Calculated properties

formula, space group, observed, functional, result
tetragonal BaMgIn, P4/nmm, -, r²SCAN, density 4.44 g/cm³; energy above competing phases -37 meV/atom; cohesive energy 2.49 eV/atom; states at Fermi level 0.64 per eV per atom
orthorhombic K3TaO4, Pnma, -, r²SCAN, density 4.19 g/cm³; energy above competing phases 14 meV/atom; cohesive energy 5.18 eV/atom
cubic MoBe2, Fd-3m, MoBe2 (P63/mmc): density 6.058 g/cm³ (X-ray density), r²SCAN, density 6.09 g/cm³; energy above competing phases -107 meV/atom; cohesive energy 4.74 eV/atom; states at Fermi level 0.16 per eV per atom
Ba2Sc8Mg6Zr8PdC11, R-3m, -, r²SCAN, density 4.28 g/cm³; energy above competing phases 39 meV/atom; cohesive energy 5.63 eV/atom; states at Fermi level 0.44 per eV per atom
LiCdZnTe3, P-3m1, -, r²SCAN+rVV10, density 5.36 g/cm³; cohesive energy 2.51 eV/atom; states at Fermi level 0.479 per eV per atom
orthorhombic BaCoAl4, Pmma, -, r²SCAN, density 4.10 g/cm³; energy above competing phases 60 meV/atom; cohesive energy 3.86 eV/atom; states at Fermi level 0.44 per eV per atom
rhombohedral TiNb12Se25, R3m, -, r²SCAN+rVV10, density 6.23 g/cm³; energy above competing phases 10 meV/atom; cohesive energy 5.08 eV/atom; states at Fermi level 0.22 per eV per atom
tetragonal Cu2WO4, I-42d, -, r²SCAN+U+rVV10, density 6.82 g/cm³; energy above competing phases 175 meV/atom
CaLa2Al3O9, P-3c1, -, r²SCAN, density 5.62 g/cm³; energy above competing phases 41 meV/atom; cohesive energy 6.45 eV/atom; states at Fermi level 0.33 per eV per atom
monoclinic La2NiSi, P2_1/m, -, r²SCAN, density 6.27 g/cm³; energy above competing phases 10 meV/atom; cohesive energy 4.89 eV/atom; states at Fermi level 0.46 per eV per atom
CaB2C2, Pbam, -, HSE06, density 2.61 g/cm³; energy above competing phases 84 meV/atom
tetragonal Ag16FeAl7B8O32, I-4, -, r²SCAN, density 6.10 g/cm³; energy above competing phases 71 meV/atom; cohesive energy 5.17 eV/atom
triclinic Sr16Co7PtMo8O48, P-1, -, r²SCAN+U, density 5.88 g/cm³; energy above competing phases 25 meV/atom
LaRuOsSi2, I-4m2, -, r²SCAN, density 9.01 g/cm³; energy above competing phases -3 meV/atom; cohesive energy 6.39 eV/atom; states at Fermi level 0.39 per eV per atom
NaSi, C2/c, -, r²SCAN+rVV10, density 1.83 g/cm³; energy above competing phases -62 meV/atom; cohesive energy 3.04 eV/atom
monoclinic CaSiS3, C2/c, -, r²SCAN+rVV10, density 2.42 g/cm³; energy above competing phases 60 meV/atom; cohesive energy 4.66 eV/atom
trigonal Mo5Ga, P-3m1, -, r²SCAN, density 9.87 g/cm³; energy above competing phases 128 meV/atom; cohesive energy 5.15 eV/atom; states at Fermi level 0.59 per eV per atom
hexagonal CuMo2N3, P-6m2, -, r²SCAN, density 7.72 g/cm³; energy above competing phases 20 meV/atom; cohesive energy 5.34 eV/atom; states at Fermi level 0.37 per eV per atom
orthorhombic Cs2HfO3, Pnma, -, r²SCAN+rVV10, density 6.13 g/cm³; energy above competing phases 78 meV/atom; cohesive energy 5.48 eV/atom
tetragonal MnTi2O6, P4_2/mnm, -, r²SCAN+U, density 4.52 g/cm³; energy above competing phases 17 meV/atom
tetragonal GaAlSb2, I-42d, -, r²SCAN+rVV10, density 4.90 g/cm³; energy above competing phases 3 meV/atom; cohesive energy 3.31 eV/atom
hexagonal W2Te3Se, P6_3/mmc, -, r²SCAN+rVV10, density 9.35 g/cm³; energy above competing phases 34 meV/atom; cohesive energy 4.71 eV/atom
trigonal BeSnP2, P-3m1, -, r²SCAN+rVV10, density 3.84 g/cm³; energy above competing phases 269 meV/atom; cohesive energy 3.64 eV/atom; states at Fermi level 0.14 per eV per atom
orthorhombic Ru4Si3, Pnma, -, r²SCAN, density 9.13 g/cm³; cohesive energy 6.15 eV/atom; states at Fermi level 0.388 per eV per atom
hexagonal Y2Pd12P7, P-6, -, r²SCAN+rVV10, density 8.62 g/cm³; cohesive energy 4.88 eV/atom; states at Fermi level 0.488 per eV per atom
Rh3SnBi, P-6m2, -, r²SCAN+rVV10, density 11.56 g/cm³; cohesive energy 4.87 eV/atom; states at Fermi level 0.656 per eV per atom
hexagonal CuBe3AlO5, P6_3mc, -, r²SCAN, density 4.10 g/cm³; energy above competing phases 5 meV/atom; cohesive energy 6.01 eV/atom
monoclinic Tl4Sr3O5, C2/m, -, r²SCAN, density 7.69 g/cm³; energy above competing phases 28 meV/atom; cohesive energy 4.15 eV/atom
hexagonal HoAl3, P6_3/mmc, "HoAl3 (cubic, Pm-3m): density 5.324 g/cm³ (X-ray density)", r²SCAN, density 5.32 g/cm³; energy above competing phases -22 meV/atom; states at Fermi level 0.34 per eV per atom
tetragonal Ta4W18SbP, P4mm, -, PBEsol, density 18.00 g/cm³; energy above competing phases 78 meV/atom; states at Fermi level 0.39 per eV per atom
orthorhombic magnesium difluoride, Pnma, "MgF2 (P42/mnm): cohesive energy 4.91 eV per atom (heats of formation); MgF2 (sellaite, P42/mnm): density 3.14 g/cm³", r²SCAN+rVV10, density 3.05 g/cm³; energy above competing phases 65 meV/atom; cohesive energy 5.00 eV/atom
RhTc2O6, P-31m, -, r²SCAN, density 7.08 g/cm³; cohesive energy 5.30 eV/atom; states at Fermi level 0.408 per eV per atom